DFT results

## Bi1 S1 Sb1 Se1 Te1 (Pm)
HSE06+D3 results
mean bond length at the Sb site for 6-fold coordination: 2.918 Å
mean bond length at the Bi site for 6-fold coordination: 2.936 Å

## SbPTe3 (C2/m)
r2SCAN+D3(BJ) results
mean bond length at the Sb site for 6-fold coordination: 3.039 Å